Calculated properties

(11-20) trigonal CuZnO2 surface (P3m1), 4.8 Å film by PBEsol => ⟨dNN⟩ 1.863 Å, distance between the top and bottom atomic planes of the slab 3.253 Å, minimum nearest-neighbour distance 1.822 Å
Al3As2Sb (I-4m2), (100) surface, 6.3 Å film by PBE => ⟨dNN⟩ 2.516 Å, distance between the top and bottom atomic planes of the slab 4.917 Å, minimum nearest-neighbour distance 2.476 Å
(11-20) rhombohedral Mn2NiAuSb2 surface (R3m), 6.4 Å film by PBEsol => ⟨dNN⟩ 2.510 Å, distance between the top and bottom atomic planes of the slab 4.900 Å, minimum nearest-neighbour distance 2.404 Å
(11-20) AlB2-type ScB2 surface, 7.8 Å film by PBEsol => ⟨dNN⟩ 1.960 Å, distance between the top and bottom atomic planes of the slab 6.411 Å, minimum nearest-neighbour distance 1.625 Å
Ga3As2Sb (I-4m2), (100) surface, 4.1 Å film by PBEsol => ⟨dNN⟩ 2.449 Å, distance between the top and bottom atomic planes of the slab 3.682 Å, minimum nearest-neighbour distance 2.406 Å
Ba2PCl (R-3m), (11-20) surface, 11.4 Å film by LDA => ⟨dNN⟩ 3.068 Å, distance between the top and bottom atomic planes of the slab 8.895 Å, minimum nearest-neighbour distance 3.030 Å
(100) tetragonal In5P2As2Sb surface (I-4m2), 8.6 Å film by PBEsol => ⟨dNN⟩ 2.590 Å, distance between the top and bottom atomic planes of the slab 7.829 Å, minimum nearest-neighbour distance 2.512 Å
(110) orthorhombic SiO2 surface (C2221), 12.9 Å film by LDA => ⟨dNN⟩ 1.592 Å, distance between the top and bottom atomic planes of the slab 10.45 Å, minimum nearest-neighbour distance 1.536 Å
(0001) hexagonal Sr3CrN3 surface (P63/m), 10.5 Å film by PBE (remark: doubtful) => ⟨dNN⟩ 2.113 Å, distance between the top and bottom atomic planes of the slab 7.827 Å, minimum nearest-neighbour distance 1.725 Å
(100) tetragonal YPd2Sb2 surface (P4/nmm), 8.9 Å film by PBE => ⟨dNN⟩ 2.743 Å, distance between the top and bottom atomic planes of the slab 7.676 Å, minimum nearest-neighbour distance 2.706 Å
(11-20) rhombohedral In2PBi surface (R3m), 4.4 Å film by PBEsol => ⟨dNN⟩ 2.592 Å, distance between the top and bottom atomic planes of the slab 3.326 Å, minimum nearest-neighbour distance 2.494 Å
(100) orthorhombic AgCuAl2 surface (Imm2), 8.7 Å film by PBE => ⟨dNN⟩ 2.594 Å, distance between the top and bottom atomic planes of the slab 7.269 Å, minimum nearest-neighbour distance 2.533 Å
(001) monoclinic RuNiGe2 surface (P21), 14.2 Å film by PBEsol => ⟨dNN⟩ 2.392 Å, distance between the top and bottom atomic planes of the slab 13.64 Å, minimum nearest-neighbour distance 2.353 Å
InAlSe2, sheet by PBE => ⟨dNN⟩ 2.528 Å, distance between the outermost atomic planes 5.375 Å, a-axis lattice constant 3.926 Å, lattice parameter b 6.825 Å, average distance between Al and its 4 nearest neighbours 2.528 Å
TiMoN2, (10-10) film, about 7 Å thick, with C for the outermost N by PBEsol => ⟨dNN⟩ 2.071 Å, distance between the outermost atomic planes 6.172 Å, distance from a substituent to the closest unsubstituted atom of the slab 2.032 Å
(11-20) rhombohedral Si2CGe surface (R3m), 5.0 Å film by PBEsol => ⟨dNN⟩ 1.999 Å, distance between the top and bottom atomic planes of the slab 4.681 Å, minimum nearest-neighbour distance 1.807 Å
TiNiGe (Pnma), (100) surface, 9.2 Å film by LDA => ⟨dNN⟩ 2.331 Å, distance between the top and bottom atomic planes of the slab 8.285 Å, minimum nearest-neighbour distance 2.237 Å
Ga3P2As (P3m1), (11-20) surface, 5.8 Å film by PBEsol => ⟨dNN⟩ 2.355 Å, distance between the top and bottom atomic planes of the slab 4.532 Å, minimum nearest-neighbour distance 2.319 Å
(001) NaCl-type NaBr surface, 11.8 Å film by PBEsol => ⟨dNN⟩ 2.937 Å, distance between the top and bottom atomic planes of the slab 9.004 Å, minimum nearest-neighbour distance 2.905 Å
MgZnO2 (P3m1), (11-20) surface, 9.8 Å film by PBEsol => ⟨dNN⟩ 1.928 Å, distance between the top and bottom atomic planes of the slab 8.239 Å, minimum nearest-neighbour distance 1.868 Å
3R-WS2 (R3m), sheet, 3 layers by PBE+D3(BJ) => ⟨dNN⟩ 2.409 Å, distance between the outermost atomic planes 15.28 Å, mean layer spacing 6.062 Å
(11-20) rhombohedral In2CTe surface (R3m), 5.9 Å film by PBEsol => ⟨dNN⟩ 2.328 Å, distance between the top and bottom atomic planes of the slab 4.729 Å, minimum nearest-neighbour distance 2.116 Å
(100) orthorhombic TiSe surface (Pnma), 12.8 Å film by PBEsol => ⟨dNN⟩ 2.533 Å, distance between the top and bottom atomic planes of the slab 12.45 Å, minimum nearest-neighbour distance 2.496 Å
monoclinic Bi3SbTe6 (Pm), sheet, 2 layers by PBE+D3(BJ) => ⟨dNN⟩ 3.061 Å, distance between the outermost atomic planes 17.67 Å, mean layer spacing 10.14 Å